Formula & Space group & Method & Energy of mixing from GaAlSb2 and GaInSb2 in the R3m structure [meV/atom] \\
\hline
Ga4Al3InSb8 & R3m & LDA & 1.883 \\
Ga$_4$AlIn$_3$Sb$_8$ & R3m, no. 160 & LDA & 1.703 \\